DFT results

| Crystal | Symmetry | System | Method | Density of states within about 0.2 eV of the Fermi level [states/eV per atom] |
|---|---|---|---|---|
| Ba$_{3}$Ca | P4/mmm, #123 | (110) facet, slab thickness = 16.9 Å | DFT (r2SCAN) | 1.546 |